We ran PBEsol on the (11-20) surface of CoNiCu6 (R3m) (6.2 Å film) and found that its net magnetic moment μ is 0.30 μB per atom.

We ran HSE06 on GdPt2In intermetallic (#194) and found that its net magnetic moment μ is 1.82 μB per atom.

When the (10-10) surface of Ti2NiAl3 (P63/mmc) (4.4 Å film) is calculated with r2SCAN, the net magnetic moment μ is 0.43 μB per atom.

We ran r2SCAN on CaIrO4 (P21/c) and found that its net magnetic moment μ is 0.17 μB per atom.

We ran LDA on a (001)-oriented surface of lead ruthenium bismuth oxide Pb2RuBiO6 (#14) (thickness t = 12.5 Å) (remark: not the ground state) and found that its net magnetic moment μ is 0.21 μB per atom.

When the molybdenum manganese boride MoMn2B4 (#71) is calculated with PBEsol, the net magnetic moment μ is 0.48 μB per atom.

We ran LDA on a (110) slab of CoPtCuAl5 intermetallic (thickness: approx. 8 Å) and found that its net magnetic moment μ is 0.00 μB per atom.

When wolframite nickel(II) tungstate is calculated with HLE16 (remark: not the ground state), the net magnetic moment μ is 0.33 μB per atom.

We ran PBEsol on the (0001) surface of UPt3 (P63/mmc) (5.0 Å film) and found that its net magnetic moment μ is 0.38 μB per atom.

We ran PBEsol on a (010)-oriented surface of FePd5 intermetallic (#65) (thickness t = 17.2 Å) and found that its net magnetic moment μ is 0.81 μB per atom.

We ran BLYP on SrCaNi4F12 (C2/m) and found that its net magnetic moment μ is 0.44 μB per atom.

We ran HSE03 on the iron arsenide Fe3As (#194) and found that its net magnetic moment μ is 2.18 μB per atom.

We ran PBEsol on the cobalt gallium germanide Co6Ga5Ge (#65) and found that its net magnetic moment μ is 0.17 μB per atom.

When Rb2Cu2Mn2TeS3 (C2) is calculated with HSE06 (remark: not the ground state), the net magnetic moment μ is 1.00 μB per atom.

When a 2D sheet of yttrium iron fluoride YFeF6 (#12) (2 layers thick) is calculated with HISS, the net magnetic moment μ is 0.62 μB per atom.

When a (110)-oriented surface of manganese rhodium telluride MnRhTe (#216) (thickness t = 4.3 Å) is calculated with PBEsol, the net magnetic moment μ is 1.33 μB per atom.

When a (10-10)-oriented surface of manganese iron arsenide MnFeAs (#189) (thickness t = 10.7 Å) is calculated with HISS, the net magnetic moment μ is 2.19 μB per atom.

We ran HSEsol on a (10-10)-oriented surface of Y2MnGa3 intermetallic (#194) (thickness t = 4.8 Å) and found that its net magnetic moment μ is 0.58 μB per atom.

We ran rVV10 on a (100)-oriented surface of zirconium tungsten cobalt silicide ZrWCoSi2 (#119) (thickness t = 7.5 Å) and found that its net magnetic moment μ is 0.02 μB per atom.

When CrAsSe (#198) is calculated with HSE12, the net magnetic moment μ is 1.00 μB per atom.

We ran r2SCAN+rVV10 on Cr3Rh5 intermetallic (#38) and found that its net magnetic moment μ is 0.85 μB per atom.

When GdLa2O3 (P-3m1) is calculated with PBEsol+SOC, the net magnetic moment μ is 1.10 μB per atom.

When a (11-20)-oriented surface of rubidium chromium vanadium chloride RbCrVCl6 (#149) (thickness t = 12.4 Å) is calculated with r2SCAN+rVV10, the net magnetic moment μ is 0.67 μB per atom.

We ran r2SCAN+rVV10 on LaNi9In2 intermetallic (#127) and found that its net magnetic moment μ is 0.26 μB per atom.